Computed values

Crystal; Space group; Case; Theory; Remark; Result
β-Ga₂O₃; -; carbon interstitial, net spin 0 μB at charge +4 and 1 μB at charge +3; r2SCAN + one-dimensional multiphonon theory with HSE06 coupling; "one charge is never the lowest (negative U); from an extrapolated curve; near or past the s-wave limit, so it only shows fast capture; such values missed their lab check badly, and real capture can be far faster"; direct non-radiative multiphonon capture cross-section for electrons at 300 K, defect initially in charge state +4 8.5e-13 cm²
β-Si3N4; P63/m; P on N's site, on the N site with 3 Si neighbours at a mean 1.73 Å, net spin 0 μB at charge +2 and 1 μB at charge +1; DD-r2SCAN + one-dimensional multiphonon theory with HSE06 coupling; "one charge is never the lowest (negative U); such values missed their lab check badly, and real capture can be far faster"; direct non-radiative multiphonon capture cross-section for holes at 300 K, defect initially in charge state +1 1.4e-18 cm²
4H-SiC; -; substitutional tantalum impurity at the silicon site, on the quasi-cubic site of Si, net spin 0 μB at charge +1 and 1 μB at charge 0; HSE06 + one-dimensional multiphonon theory; "from an extrapolated curve; other routes probably dominate; depends on where the coupling is taken; such values missed their lab check badly, and real capture can be far faster"; "direct non-radiative multiphonon capture cross-section for electrons at 300 K, defect initially in charge state +1 4.1e-17 cm²; direct non-radiative multiphonon capture cross-section for electrons at 150 K, defect initially in charge state +1 6e-17 cm²; direct non-radiative multiphonon capture cross-section for electrons at 450 K, defect initially in charge state +1 3.6e-17 cm²; direct multiphonon electron capture coefficient at 300 K for the defect in charge state +1 8e-10 cm³/s; local Arrhenius activation energy of the electron-capture cross-section σn at about 300 K, trap charge +1 before capture -0.01 eV"
GaN; -; gallium-site vacancy adjacent to a nitrogen-site vacancy, net spin 1 μB at charge +1 and 0 μB at charge 0; r2SCAN + one-dimensional multiphonon theory with HSE06 coupling; "other routes probably dominate; depends on where the coupling is taken; such values missed their lab check badly, and real capture can be far faster"; direct non-radiative multiphonon capture cross-section for electrons at 300 K, defect initially in charge state +1 2.9e-20 cm²